Simulation summary

## B2TeS2 in P21/m, No. 11
r2SCAN+rVV10 results
crystal density: 3.90 g/cc
formation energy ΔE_cp relative to the most competing phases: 33 meV/atom
crystal binding energy relative to isolated atoms: 4.61 eV atom⁻¹
density of states at the Fermi level: 0.08 per eV per atom

## BaRuF5 in P21/c, No. 14
HSE06 results
calculated band gap: 1.86 eV

## NaMoAsS in R3m, No. 160
derived from AFQMC on cohesion (with the RPA's size correction) results
correlation energy contribution to cohesion: 3.24 eV atom⁻¹

## Mg3B6C8 in C2221, No. 20
HSE06 results
calculated minimum direct band gap: 1.19 eV

## Ir2WTe6 in P21/m, No. 11
r2SCAN+rVV10 results
magnetic moment: 0.00 Bohr magnetons per atom

## Mg2FeAlMo2O8 in Pmma, No. 51
r2SCAN+U results
volume: 11.0 Å³/atom

## Ni4BeSi7 in P-43m
r2SCAN results
rigidity modulus: 79 GPa
Young's modulus (Y): 205 GPa

## MgAlGeN3 in I-42d, No. 122
r2SCAN results
magnetic moment: 0.00 Bohr magnetons per atom

## CaFeGe in P4/nmm
r2SCAN results
rigidity modulus: 41 GPa
Young's modulus (Y): 102 GPa

## Li2BaGe in Pmmn, No. 59
r2SCAN results
volume: 25.1 Å³/atom

## Ba2HfNbTe6 in P-1
r2SCAN results
volume: 34.9 Å³/atom

## Zn2HfO4 in Cc, No. 9
r2SCAN results
volume: 11.8 Å³/atom

## Li3Fe2O5 in P-1, No. 2
r2SCAN+U results
highest magnetic moment on any atom: 3.87 μ_B
saturation magnetization: 0.00 T
E(lowest non-FM order) − E(FM): -109 meV per magnetic atom

## Fe4GaSb3 in P63/mmc, No. 194
r2SCAN results
remark: the magnetic order is undecided
highest magnetic moment on any atom: 2.54 μ_B
saturation magnetization: 0.01 T
magnitude of the spin polarization at the Fermi level: 4 %
E(lowest non-FM order) − E(FM): -62.7 meV per magnetic atom

## Mn2Rh2S5 in Pca21, No. 29
r2SCAN+U results
magnetic moment: 0.00 Bohr magnetons per atom

## Pd3Se in Cmcm, No. 63, (1 1 2)-oriented surface
r2SCAN results
work function φ: 5.09 eV

## Y2Ge in P-3m1, No. 164
r2SCAN results
formation energy from the elements: -0.52 eV atom⁻¹

## TiMoCo2Ge2 in Pmn21, No. 31
HSE06 results
calculated band gap: 0.00 eV

## VRhGa2 in P4/nmm, No. 129
r2SCAN results
magnetic moment: 0.00 Bohr magnetons per atom

## YRh2Pt5Al4 in I4/mmm
r2SCAN results
rigidity modulus: 84 GPa
Young's modulus (Y): 220 GPa

## MgCd2As2 in P42/nmc, No. 137
r2SCAN+rVV10 results
volume: 24.7 Å³/atom

## CuNiF6 in P-1, No. 2
r2SCAN+U results
remark: the magnetic order is undecided
magnetic moment: 0.00 Bohr magnetons per atom

## TaGaC in Ama2, No. 40
r2SCAN results
formation energy from the elements: -0.42 eV atom⁻¹

## AsTeCl in Pnma, (001) surface
r2SCAN+rVV10 results
surface formation energy: 0.33 J/m^2